## the product complex of the gas-phase ligand exchange WH3(O)F + AlH3 → WH4(O) + AlH2F, singlet
ωB97X-D3(BJ) results
MBO of the extra O–Al bond between the two reactants: 0.73
Hirshfeld fragment charge (first reactant): -0.29 e

## reaction Mo(CH2CHCH2)Cp(CO)2* → Mo(CH2CHCH2)(CO)2* + (Cp)* on Mo(321) precovered with 6.6 CO per nm², cell cross-section 1.67 nm^2
optB88-vdW//rev-vdW-DF2 results
remark: the same calculation in rev-vdW-DF2 missed its lab check on clean surfaces' barriers; the barrier may be far too high, as the path may not begin at the reactant's lowest pose; the path may rise further; any barrier to entering the layer is left out; only an estimate, as no saddle converged
energy of the activated complex relative to the reactant in the gas phase: -0.57 eV

## monoclinic ZrO2 (space group P21/c), Si on Zr's site next to a vacancy of O, charge 0, at a 3-fold site of O, C1 symmetry
PBEsol at r2SCAN's lattice results
⟨d(Si–O)⟩ over 2 O neighbors of the defect Si: 1.729 Å

## (100)-oriented Si0.5Ge0.5 with a 2×1 surface whose dimer atoms each carry one H, etch step (*Ge)(*Si)(*SiH)GeF + HF(g) + H2O(g) → (*Ge)(*Si)GeF2 + *SiH2 + H2O(g) (HF breaking the Ge-Si dimer bond, with H2O as the proton's relay), Ge with F at 1.77 Å, Si at 2.40 and 2.46 Å and Ge at 2.44 Å in the initial state, 2.46 Å bond ruptured, 1.22 nm² per cell
RPBE//r2SCAN+rVV10 results
remark: r2SCAN+rVV10 missed its lab check on barriers; one random arrangement of the alloy
energy barrier from the adsorbed reactants to the transition state: 1.76 eV
saddle-point energy relative to the separated-reactant asymptote: 1.33 eV
transition-state energy relative to the adsorbed products: 1.55 eV

## reaction [Co(C2H8N2)(H2O)4]³⁺ ⇌ [Co(C2H8N2)(OH)(H2O)3]²⁺ + H⁺ in aqueous solution, ligand, in any protonation state: ethylenediamine
ωB97M-V/SMD//B3LYP-D4 with no outer waters and a literature proton hydration energy results
remark: this method missed its lab check; the method's mean absolute error on like measurements is 4.1 log units
pK_a at 25 °C: -3.8
standard reaction free energy ΔG° at 25 °C: -22.0 kJ/mol

## HfF4(100) with one added HfF4 unit, reaction Hf* + 4 F* + 2 SiH4(g) → HfH2F2(g) + 2 SiH3F(g) at the added Hf atom (originally bonded to 6 F), 1.52 nm² cell
ωB97M-V//r2SCAN+rVV10 results
remark: r2SCAN+rVV10 missed its lab check on which materials etch
overall ΔE per removed atom: 4.15 eV

## bixbyite (Ia-3) In2O3 with a hydroxylated (111) face carrying bridging OH at an areal density of 3.4 nm⁻², surface In atom (bonded to 5 O, and to O of the adsorbate; 1.4 Å below the adsorbate-free surface's top heavy atom; one of 2 alike) beside the adsorbed product of the step OH* + CF3COOH → O2CCF3* + H2O, coverage = 0.56/nm2
r2SCAN+rVV10 results
remark: the product may have lower forms
min. In-O bond distance: 2.11 Å
d_max(In–O): 2.33 Å
r(In_surf–O_ads): 2.23 Å

## Ni3Si (space group Pm-3m), Rh_Ni
optB86b-vdW on r2SCAN geometries results
remark: not checked against measurements
solution energy of Rh relative to bulk Rh and bulk Ni: 0.25 eV

## Ni (space group Fm-3m), (110)[001] shear loading, all other σ_ij = 0
PBEsol results
relative change in shear-plane spacing at 1.4% shear strain: 0.0 %
relative change in shear-plane spacing at 3.5% shear strain: 0.0 %
relative change in shear-plane spacing at 7% shear strain: 0.0 %
relative change in shear-plane spacing at 10.5% shear strain: 0.0 %
relative change in shear-plane spacing at 14% shear strain: 0.0 %

## one adsorbed Os atom on the bare (10-10) surface of AlN
transition-state theory on PBEsol with r2SCAN+rVV10's prefactor results
remark: the same calculation in r2SCAN+rVV10 missed its lab check on barriers; assumes that the spin changes freely along the path; functionals disagree on its spin
k_hop,2 per path, second-easiest direction (T = 25 °C): 7.2e-22 s⁻¹
k_hop,2 per path, second-easiest direction (T = 100 °C): 4.9e-15 s⁻¹
k_hop,2 per path, second-easiest direction (T = 250 °C): 3e-07 s⁻¹
k_hop,2 per path, second-easiest direction (T = 400 °C): 0.0062 s⁻¹

## OH-terminated amorphous HfO2 (6.7 OH nm⁻²), N atom (bonded to 2 C and Al; accepting an H bond from O) of intact adsorbed Al(NMe2)3, coverage = 0.84/nm2
r2SCAN+rVV10 results
remark: one small patch, and a learned potential made the glass; at best metastable, as a reacted form is lower
bond length d(N-C): 1.46 Å
bond length d(N-Al): 1.87 Å
hydrogen-bond distance to the H of the donor O–H group: 1.54 Å
height z (z = 0 at the top heavy atom of the adsorbate-free surface): 0.3 Å

## Mo3Al (space group Pm-3n), Zr_Mo
r2SCAN results
QTAIM atomic charge q(Zr): 1.10 e
local magnetic moment on Zr: 0 μB
V_rel: 6.1 Å^3
d_min(Zr-Mo): 2.53 Å
d_min(Zr-Al): 2.80 Å

## otherwise H-covered diamond(001)-2×1, reaction BH3(g) → BH2* + H* (dissociative adsorption) at the two atoms of one dimer (bare C and bare C), 1.01 nm² cell
HSE06-D3(BJ)//r2SCAN+rVV10 results
remark: not checked against measurements
energy of adsorption before reaction, with negative values for bound states: -0.11 eV
energy of reaction, from isolated reactants to product: -3.89 eV

## interstitial O in amorphous Ga-Zn-O with an Ga/Zn atomic ratio of 1/5, charge 0, as a peroxide ion, with O bonded to Zn at 2.02 Å, Zn at 2.03 Å, Zn at 2.10 Å, and O bonded to Zn at 1.96 Å, Zn at 2.16 Å
r2SCAN results
remark: a learned potential made the glass
bond length d(O-O): 1.501 Å
largest harmonic vibrational wavenumber with only the defect atoms free to move: 818 cm-1
average partial charge of that oxygen from Bader analysis: -0.72 e

## In-Ga-Zn oxide (amorphous, 2:1:3 metal atomic ratio), Ga atom (neighbours O at 1.81, 1.88, 2.14 and 2.14 Å; H at 1.65 Å; nearest metal Zn at 2.94 Å; 1.65 Å from the defect) at an O vacancy holding one H (charge +1; as H on metal; the missing O was bonded to 2 In, 1 Ga and 1 Zn; nearest metals Ga at 1.7 Å, In at 2.2 Å, In at 2.5 Å, Zn at 2.5 Å and Ga at 3.2 Å)
LAK on r2SCAN geometries results
remark: such values missed their lab check; a learned potential made the glass
⁷¹Ga NMR quadrupolar coupling parameter C_Q: -27.7 MHz
asymmetry parameter of the nuclear quadrupole interaction: 0.66

## Ru diffusion along the Σ5 (310)[001] symmetric tilt grain boundary in fcc Rh
r2SCAN results
remark: this method missed its lab check; may depend on the cell's width; not relaxed in its magnetic state
activation energy in the easiest direction minus the bulk value: -2.42 eV
difference between grain-boundary and bulk activation energies plus segregation energy (lowest-barrier direction): -2.51 eV

## short-circuited WN/wz-Al0.86Sc0.14N/WN heterostructure (W-terminated electrodes, all layers (0001)-oriented), 8-cation-plane alloy film, zigzag-chain minority-cation order, NiAs-type WN strained to match, abrupt contacts, single-domain state
PBEsol on r2SCAN+rVV10 geometries results
remark: the same calculation in HSE06 missed its lab check
n-type Schottky barrier with polarisation pointing away from the interface: 1.10 eV
electron barrier height for polarization directed toward the interface: 1.81 eV
hole barrier Φ_h at the interface with negative bound polarization charge: 2.31 eV
hole Schottky barrier height with polarization pointing toward the interface: 1.61 eV

## WSi2 (space group I4/mmm), freestanding [110]-oriented nanowire, 2 nm in diameter,, 106 atoms/cell, cell formula W36Si70
RPBE on rescaled r2SCAN geometries results
remark: not checked against measurements
per-atom excess energy E_exc vs. bulk (0 K, extra atoms vs. W metal): 0.393 eV atom⁻¹
surface energy per nominal area at 0 K (excess atoms referenced to W metal): 2.29 J m⁻²

## 3C-SiC, Cr_Si, 3C polytype, charge 0, spin 1, about Td symmetry, nucleus: Si with 4 C at 1.89 Å, 5.34 Å from the atom with the most spin, mean of 12 alike
HSE06 results
remark: the isotropic part lacks core polarization
eigenvalue of A(²⁹Si) closest to zero: -0.32 MHz
²⁹Si hyperfine parameter A_2 (principal values ordered by magnitude): -0.34 MHz
²⁹Si A-tensor eigenvalue of greatest magnitude: -0.60 MHz

## W2C (space group P-31m), Na migration by the vacancy mechanism, on W's site, paired with a vacancy of W, rich limits set by the pure elements or spontaneous vacancies, ignoring other compounds
RPBE on r2SCAN geometries results
remark: the same calculation in r2SCAN missed its lab check; diffusion in real samples may be far faster
diffusion activation energy at the equilibrium vacancy concentration under W-rich conditions: 4.49 eV
diffusion activation energy at the equilibrium vacancy concentration under C-rich conditions: 4.44 eV

## second intermediate in the aqueous cleavage of the Si-N bond of Si(OSiH3)(NH2)2-NHSiH3 (a cluster model of silicon oxynitride) by H2PO4⁻, 3 further explicit waters, etchant at 1 mol/L, associative path; at this point: adduct
B3LYP-D4/C-PCM results
r(Si–N_leaving): 1.974 Å

## the second transition state in the aqueous cleavage of the Si-F bond of Si(SiH3)3-F (a cluster model of silicon after a halogen's etch) by water, 2 further explicit waters, in pure water, associative path; at this point: H transfer
B3LYP-D4/C-PCM results
r(Si–F_leaving): 1.799 Å
abs(ν_imag): 463 cm-1

## MgZnO2 (space group Pmc21), K_Mg, ordered alloy, elemental reference states for all atomic chemical potentials
r2SCAN with HSE06 band edges results
remark: not converged with the cell's size; not checked against measurements
defect formation energy E^f for a mid-gap Fermi level: 5.00 eV
most stable charge state with the Fermi level at midgap: -1 e

## In-Ga-Zn oxide (amorphous, 1:4:1 metal atomic ratio), O atom (bonded to 1 In and 2 Ga; 3.26 Å from the defect) at interstitial H (charge -1; as a hydroxyl; nearest metals Ga at 2.5 Å, Ga at 2.6 Å, In at 2.8 Å, Ga at 2.8 Å and Ga at 3.6 Å)
LAK on r2SCAN geometries results
remark: such values missed their lab check; a learned potential made the glass; metals trap two of the electrons, and in HSE06 such forms are almost never as stable as charge +1
¹⁷O QCC (C_Q): 4.93 MHz